Simulation summary

We ran DFT-PBEsol on Hg$_2$Zn$_3$Cd$_5$S$_4$Se$_6$ in #8 and found that its volume is 25 A^3/atom. When Mg$_2$Au$_3$Bi in #123 is calculated with DFT-r2SCAN, the volume is 20 A^3/atom. When Lu8O8H7F in R3m is calculated with DFT-HSE06, the volume is 12 A^3/atom. We ran rev-vdW-DF2 on titanium triselenide in #11 and found that its volume is 21 A^3/atom. We ran DFT-r2SCAN on ordered PbSe$_{0.25}$S$_{0.75}$ in #65 and found that its volume is 27 A^3/atom. We ran DFT-PBEsol on ZrRuCo$_4$ in #216 and found that its volume is 12 A^3/atom. When Cs$_2$OsO$_2$Cl$_4$ in #139 is calculated with DFT-HSE06, the volume is 31 A^3/atom. When PdIn in #12 is calculated with PET-OMAD-S (machine-learned potential), the volume is 18 A^3/atom. We ran PET-OMat-S (machine-learned potential) on Hf3Zn2In in P4/mmm and found that its volume is 19 A^3/atom. We ran BEEF-vdW on LaPd4Hg in F-43m and found that its volume is 20 A^3/atom. We ran SevenNet-l3i5 (machine-learned potential) on Mg$_5$In in #38 and found that its volume is 23 A^3/atom. We ran DFT-PBEsol on FeGa4Al in I4/mcm and found that its volume is 16 A^3/atom. When NbV$_2$Ir$_5$ in #38 is calculated with DFT-HSE06, the volume is 14 A^3/atom. We ran DFT-PBEsol on Ti$_4$MnRh$_3$ in #123 and found that its volume is 14 A^3/atom. We ran DFT-PBEsol on YZr$_3$ in #194 and found that its volume is 24 A^3/atom. We ran r2SCAN+rVV10 on CuGe$_4$ in #152 and found that its volume is 18 A^3/atom.